First-principles data

1. pair of neutral H and Na atoms in vacuum, in the lowest electronic state located: scalar-relativistic r2SCAN HOMO energy at 0.6 Å -4.58 eV, HOMO energy at 0.7 Å -4.54 eV, HOMO energy at 0.8 Å -4.49 eV, HOMO energy at 0.9 Å -4.47 eV, HOMO energy at 1 Å -4.46 eV, HOMO energy at 1.1 Å -4.46 eV
2. pair of neutral Ca and Co atoms in vacuum, in the lowest electronic state located: scalar-relativistic r2SCAN HOMO energy at 0.5 Å -3.17 eV, HOMO energy at 0.6 Å -2.66 eV, HOMO energy at 0.7 Å -3.03 eV, HOMO energy at 0.8 Å -3.20 eV, HOMO energy at 0.9 Å -3.29 eV, HOMO energy at 1 Å -3.23 eV
3. an isolated pair of neutral P and Hf atoms, lowest electronic state found: scalar-relativistic r2SCAN HOMO energy at 2 Å -4.91 eV
4. pair of neutral P and Fe atoms in vacuum, in the lowest electronic state located: scalar-relativistic r2SCAN HOMO energy at 0.5 Å -4.40 eV, HOMO energy at 0.6 Å -4.44 eV, HOMO energy at 0.7 Å -5.16 eV, HOMO energy at 0.8 Å -5.05 eV, HOMO energy at 0.9 Å -3.96 eV, HOMO energy at 1 Å -3.63 eV